DFT results

Calculations on the protonolysis reaction RuOF4(g) + H2O2(g) → RuO(OOH)F3(g) + HF(g) with PBE0-D3(BJ)//ωB97X-D3(BJ) (remark: the same calculation in ωB97M-V missed its lab check on activation energies) yield an activation enthalpy at 298 K (from separated reactants, singlet path) of -3.2 kJ/mol.
Calculations on the carbon-nitrogen pair (C_{Si}–N_{C}) in 4H-SiC (4H polytype, charge 0, spin 1/2, on the hexagonal site of C and the quasi-cubic site of Si, about Cs symmetry, nucleus: C with 3 C at 1.57 Å, part of the defect and with the most spin) with PBEsol on HSE06 geometries yield an isotropic ¹³C hyperfine coupling a of 65.3 MHz, an axial ¹³C hyperfine coupling b (A∥ = a + 2b) of 50.5 MHz and a net spin on the atom (in its Voronoi cell) of 0.472 electrons.
With rev-vdW-DF2, we obtain for Rh(100) with adsorbed BHF2 (remark: some starts fell apart, so it may be short-lived) a zero-point energy change on adsorption of 0.02 eV, a net Bader charge on the adsorbate of -0.02 e, a work function change on adsorption (one adsorbate per 1.16 nm²) of -0.19 eV and a highest harmonic wavenumber of the adsorbate of 2628 cm-1.
With HISS, we obtain for vacant Ga site near the interface of pseudomorphic Al0.5Ga0.5N on GaN(0001) (GaN (000-1) N-face against Al0.5Ga0.5N, interface 2, 4.2 Å into GaN, site bonded to 4 N) (remark: one site in one model; the same calculation in HSE06 missed its lab check) an effective correlation energy U (charge -1) of 0.47 eV and an effective correlation energy U (charge -2) of 0.43 eV.
Calculations on the binding of C10H12N2O8⁴⁻ to [Ca(H2O)9]²⁺ in water to give [Ca(C10H12N2O8)(H2O)2]²⁻ and 7 H2O (ligand, in any protonation state: ethylenediaminetetraacetate) with PBE0-D3(BJ)/SMD//B3LYP-D4 with no outer waters (remark: the same calculation in ωB97M-V/SMD missed its lab check; the method's mean absolute error on like measurements is 10.0 log units) yield a log10 of the binding constant at 25 °C of 36.8.
With transition-state theory on PBEsol, we obtain for isolated Sn(ads) at step B (triangular microfacet) of Ru(0001) (remark: the same calculation in r2SCAN+rVV10 missed its lab check on barriers) a rate per path of hopping along the step's foot (25 °C) of 420000 s⁻¹, a rate per path of hopping along the step's foot (100 °C) of 8.9e+06 s⁻¹, a rate per path of hopping along the step's foot (250 °C) of 2.9e+08 s⁻¹ and a rate per path of hopping along the step's foot (400 °C) of 2e+09 s⁻¹.
With RPBE//rev-vdW-DF2, we obtain for the reaction Ru(acac)3* → Ru(acac)2* + acac* on Al/Ru-terminated RuAl(110) (acac: acetylacetonate) (remark: this method puts whole depositions too far uphill) a reaction energy (each species adsorbed separately) of -0.60 eV.
With transition-state theory on PBEsol, we obtain for an isolated Al adatom on fully H-terminated diamond(111), one H per top C atom (remark: the same calculation in r2SCAN+rVV10 missed its lab check on barriers; a lower point lies beside this saddle; the prefactor is assumed, and may be tenfold off; only a scale, as the barrier is under 3 kT) a rate per path of hopping in the easiest direction (25 °C) of 3.7e+12 s⁻¹, a rate per path of hopping in the easiest direction (100 °C) of 5.2e+12 s⁻¹, a rate per path of hopping in the easiest direction (250 °C) of 8.2e+12 s⁻¹ and a rate per path of hopping in the easiest direction (400 °C) of 1.1e+13 s⁻¹.
Calculations on Rh_3 on clean IrO2(110) (lowest-energy structure found, unreacted with the surface) with RPBE (remark: the same calculation in r2SCAN+rVV10 missed its lab check; may include a change of the surface itself; a much lower form may have been missed; the heaped form may be barely stable, or a saddle; the thin slab distorts) yield a binding energy per atom against isolated adatoms (positive if bound) of 0.46 eV, an energy to detach one atom as an isolated adatom of 0.27 eV, an energy per atom relative to the bulk metal of 1.37 eV and a binding energy per atom against free atoms (positive if bound) of 3.62 eV.
With harmonic transition-state theory on RPBE//rev-vdW-DF2, we obtain for the elementary step SiH3Cl* → SiH2Cl* + H* on tetragonal MoSi2(112) (Si termination) with C6H6 pre-adsorbed at 1.8 per nm² (supercell area of 1.65 nm²) (remark: DFT didn't follow the whole path) a log10 of the reaction probability per collision from the gas (300 °C, if the layer doesn't block it) of -9.0.
Calculations on w-ZnO:Be with Be at 8.33% of cation sites ((0001) film, biaxial strain ε = +3%, one quasi-random cation arrangement in a Zn44Be4O48 cell) with PBEsol (remark: not checked against measurements) yield an electromechanical coupling kt² of 14.1 %.
With HSE06, we obtain for Be on Al's site next to Zn on Al's site in wurtzite AlN in P63mc (in its lowest form at each charge) (remark: the spin is unsure; not checked against measurements) a transition level above the valence band top at a hydrostatic volume change of -1.5% (0/-1) of 0.781 eV, a transition level above the valence band top at a hydrostatic volume change of +1.5% (0/-1) of 0.868 eV, a transition level above the valence band top at -2% biaxial strain in the (001) plane (0/-1) of 0.941 eV, a transition level above the valence band top at +2% biaxial strain in the (001) plane (0/-1) of 0.676 eV, a transition level above the valence band top at -1% strain under uniaxial stress along [100] in the most favourable orientation (0/-1) of 0.851 eV and a transition level above the valence band top at +1% strain under uniaxial stress along [100] in the most favourable orientation (0/-1) of 0.797 eV.
With harmonic transition-state theory on rev-vdW-DF2, we obtain for CH3OH(ads) → CH3O(ads) + H(ads) on Mo(321) at a Br precoverage of 6.3 nm⁻² (supercell area of 1.11 nm²) (remark: this method missed its lab check on clean surfaces' barriers) a log10 of the forward rate constant in s⁻¹ (200 °C) of 11.3, a log10 of the forward rate constant in s⁻¹ (300 °C) of 11.6, a log10 of the forward rate constant in s⁻¹ (400 °C) of 11.8 and a log10 of the backward rate constant in s⁻¹ (300 °C, per site at unit coverages) of -1.3.
With HSE06, we obtain for the arsenic-calcium pair (As_{N}–Ca_{Ga}) in wurtzite GaN in P63mc (charge +2, spin 1/2, about C1 symmetry, nucleus: Ga with 3 N at 1.91 to 1.93 Å and 1 As at 2.36 Å, 2.36 Å from the atom with the most spin) (remark: the isotropic part lacks core polarization) an isotropic ⁶⁹Ga hyperfine coupling a of -10.9 MHz and an axial ⁶⁹Ga hyperfine coupling b (A∥ = a + 2b) of 11.8 MHz.
Calculations on one impact of a neutral 5 eV Cl atom on amorphous SiO2 with 1.4 free OH groups per nm² (normal incidence, impact line 0.34 Å from an O atom 0.6 Å below the top and 1.46 Å from a Si atom 1.2 Å below the top, slab at 0 K) with r2SCAN molecular dynamics (remark: one trajectory, not a mean; a learned potential made the glass) yield a greatest depth of the Cl (below the host's highest atom, negative above it) of 0.01 Å, a closest approach of the projectile to any H atom of 1.95 Å, a closest approach of the projectile to any O atom of 1.82 Å and a closest approach of the projectile to any Si atom of 1.92 Å.
Calculations on a Zn atom (neighbours O at 1.96, 1.98 and 2.03 Å; H at 1.65 Å; nearest metal In at 3.13 Å; 1.65 Å from the defect) at an O vacancy holding one H (charge -1; as H on metal; the missing O was bonded to 2 In and 1 Zn; nearest metals In at 1.5 Å, In at 1.8 Å, Zn at 2.1 Å, Ga at 3.3 Å and Zn at 3.5 Å) in a-InGaZnO4 (low density, 5.24 g/cc) with HSE06 ΔSCF on r2SCAN geometries (remark: not checked against measurements; a learned potential made the glass; it may ionize in a larger cell; metals trap two of the electrons, and in HSE06 such forms are almost never as stable as charge +1; without the cell's charged background, about 0.2 eV higher per unit of positive charge) yield a core-level Zn 2p binding-energy shift (relative to its element's mean in the defect-free film) of -0.27 eV.
With LC-ωPBE-D3(BJ)/SMD//B3LYP-D4, we obtain for the wet-etch step in which water cleaves the Hf-O bond of HfF3-OSi(OH)3 (cluster model of Hf silicate) (extra explicit H2O: 3, medium: pure water, reaction: hydrolysis) (remark: this method missed its lab check; includes the metal's uptake of water; the metal may hold too few waters; forms with a further bridge, which can be much lower, were left out) a Gibbs energy of the transition state relative to the separated reactants (Hf-O breaks, 25 °C) of -23.3 kJ/mol.
Calculations on brittle cleavage parallel to the (101) crystallographic plane of ZrAl3 in I4/mmm (D0₂₃ structure, cleaved between planes 0.49 Å apart, Al-terminated on both sides) with RPBE on rescaled r2SCAN geometries (remark: not checked against measurements) yield a relaxed work of separation (both faces together, in the 1×1 cell) of 3.18 J/m², a rigid work of separation (both faces together, unrelaxed) of 3.38 J/m² and a peak traction (in rigid separation, estimated at r2SCAN's peak opening) of 21.7 GPa.
Calculations on the second transition state in the aqueous cleavage of the Ge-O bond of Ge(OH)3-OSiH3 (a cluster model of SiGe's oxide) by HF (2 further explicit waters, etchant at 1 mol/L, associative path; at this point: H transfer) with ωB97M-V/SMD//B3LYP-D4 yield a Ge-O Wiberg bond order (bond to the leaving group) of 0.45, an intrinsic atomic orbital charge on the central Ge of 1.77 e and an intrinsic atomic orbital charge on the leaving O of -0.90 e.
With PBEsol on HSE06 geometries, we obtain for a Si dangling bond (backed by three Si, a centre of the Pb family) with added OH (charge 0; 0.7 Å into the Si from the interface; nearest its centre are O at 0.5 Å, H at 1.0 Å and Si at 1.3 Å) in a stack of Si4O5N2/Si(001) stack (remark: atoms' shifts narrowly missed their lab check; one small model of the interface) an initial-state O 1s binding-energy shift caused by the defect (one atom 3.1 Å from the defect's centre) of 0.08 eV, an initial-state Si 2p binding-energy shift caused by the defect (one atom 3.2 Å from the defect's centre) of -0.02 eV, an initial-state Si 2p binding-energy shift caused by the defect (one atom 3.3 Å from the defect's centre, the lower in value of 2 sorts there) of -0.02 eV, an initial-state Si 2p binding-energy shift caused by the defect (one atom 3.3 Å from the defect's centre, the higher in value of 2 sorts there) of 0.14 eV, an initial-state N 1s binding-energy shift caused by the defect (one atom 3.3 Å from the defect's centre) of 0.07 eV and an initial-state Si 2p binding-energy shift caused by the defect (one atom 3.4 Å from the defect's centre) of 0.01 eV.
With HSE06 on r2SCAN geometries, we obtain for an O atom (bonded to 3 Ga; 3.76 Å from the defect) at an O vacancy holding two H (charge +2; as one H on metal and a hydroxyl; the missing O was bonded to 3 Ga; nearest metals Ga at 1.7 Å, Ga at 2.1 Å, Ga at 2.9 Å, Ga at 3.3 Å and Ga at 3.4 Å) in amorphous Ga2O3 (remark: such values missed their lab check; a learned potential made the glass) a quadrupole coupling C_Q of ¹⁷O of 4.81 MHz.
With HSE06, we obtain for a sulfur atom occupying an oxygen lattice site in α-Al2O3 (charge +1, spin 1/2, about C2 symmetry, nucleus: S with 4 Al at 2.13 to 2.28 Å, part of the defect and with the most spin) (remark: this charge is never the stable one; the isotropic part lacks core polarization) a principal ³³S hyperfine value (smallest in size) of -46.8 MHz, a principal ³³S hyperfine value (middle in size) of -47.3 MHz and a principal ³³S hyperfine value (largest in size) of 170 MHz.
With r2SCAN on HSE06 geometries, we obtain for Mg on Hf's site next to Si on Hf's site in monoclinic HfO2 in P21/c (charge -1, spin 1/2, about C1 symmetry, nucleus: Mg with 6 O at 2.06 to 2.30 Å, part of the defect, 3.1 Å from the atom with the most spin) (remark: this charge is never the stable one) a quadrupole coupling eQVzz/h of ²⁵Mg of 8.48 MHz and a net spin on the atom (in its Voronoi cell) of 0.001 electrons.
With r2SCAN+rVV10, we obtain for the etch step H(g) → H (on the site's own Ge), with the surface's Ge-Ge parted (the first reaction of H• near the Ge-Ge back bond of (*Ge)(*GeF)GeF2; once the site has reacted with 1 F2) on Ge(110) with every top Ge atom bearing a single F (1.36 nm² supercell) (remark: not checked against measurements) a reaction energy (from the separated reactants to the product) of -1.54 eV.
With optB86b-vdW on r2SCAN geometries, we obtain for dissolved Ge in ZrSi2 in Cmcm (rich limits set by the pure elements or spontaneous vacancies, ignoring other compounds) (remark: the same calculation in r2SCAN missed its lab check) an equilibrium activation energy of diffusion by Si vacancies, from its most stable site (Zr-rich) of 1.05 eV and an equilibrium activation energy of diffusion by Si vacancies, from its most stable site (Si-rich) of 2.05 eV.
Calculations on SiMe4 adsorbed on bare hexagonal La2O3(0001) (coverage 0.83 × 10¹⁴ cm⁻², molecular state) with r2SCAN+rVV10 (remark: not checked against measurements) yield an adsorption energy (negative if bound) of -0.48 eV.
With PBE0-D3(BJ)//ωB97X-D3(BJ), we obtain for the reactant-side complex (gas-phase ligand exchange, WH2(O)F2 + SiH4 → WH3(O)F + SiH3F) (spin-zero state) (remark: not checked against measurements) an enthalpy at 298 K relative to the separated reactants of -7.4 kJ/mol.
With DD-RSH-CAM, we obtain for an iridium atom occupying a zinc lattice site in MgZnSe2 in P-4m2 (alloy with ordered site occupancies) (remark: spin-orbit coupling matters here, and is left out; less sure for a partly filled d or f shell) a transition level above valence band (+2/+1) of 0.49 eV, a transition level below conduction band (+2/+1) of 3.26 eV, a transition level above valence band (+1/0) of 1.11 eV, a transition level below conduction band (+1/0) of 2.65 eV, a transition level above valence band (0/-1) of 2.94 eV and a transition level below conduction band (0/-1) of 0.81 eV.
With r2SCAN+rVV10 on rev-vdW-DF2 geometries, we obtain for an ordered monolayer of the phosphonic acid C6H7O3P (R-PO(OH)2 → RPO3* + H2, R = phenyl) on pristine (111) facet of Pt (remark: not checked against measurements; a small difference, which magnifies errors) a reaction energy per added molecule (on going from 3.75 to 4.28 per nm², negative if favourable) of -1.1 eV and a reaction energy per added molecule (on going from 4.28 to 5.00 per nm², negative if favourable) of -0.6 eV.
With r2SCAN-D4/SMD//B3LYP-D4, we obtain for Si–N bond cleavage in water of the SiON model cluster Si(OSiH3)3–NHSiH3 by HF with added HCl (associative mechanism, 3 additional explicit waters, preformed etchant complex at 1 mol/L) (remark: this method missed its lab check; ωB97M-V's Si-N barriers are far below those from measured etch rates) a Gibbs energy barrier at 25 °C (largest rise from the reactants or any minimum reached first) of 39.4 kJ/mol and a log10 of the Eyring rate per bond in s⁻¹ (25 °C, 1 mol/L of preassociated etchant) of 5.9.
Calculations on an O vacancy holding one H (charge +1) in amorphous In-Ga oxide (In:Ga = 1:1) with r2SCAN (remark: not checked against measurements; a learned potential made the glass; without the cell's charged background, about 0.2 eV higher per unit of positive charge; with the core hole its sign may differ; some sites aren't minima in HSE06; some sites include a lasting rearrangement of the glass) yield an initial-state O 1s binding-energy shift (averaged over the O within 4 Å of the defect, relative to the same atoms without it, mean over 24 sites) of 0.11 eV, an initial-state O 1s binding-energy shift (averaged over the O within 4 Å of the defect, relative to the same atoms without it, lowest of 24 sites) of -0.06 eV and an initial-state O 1s binding-energy shift (averaged over the O within 4 Å of the defect, relative to the same atoms without it, highest of 24 sites) of 0.28 eV.
With ωB97X-D3(BJ), we obtain for the gas-phase proton-transfer ligand exchange between VOCl3 and (CH3)3CNH2 forming VO((CH3)3CNH)Cl2 + HCl an activation entropy at 298 K and 1 bar (from separated reactants, singlet path) of -175.6 J/(mol K) and a zero-point contribution to the activation enthalpy (from separated reactants, singlet path) of -10.6 kJ/mol.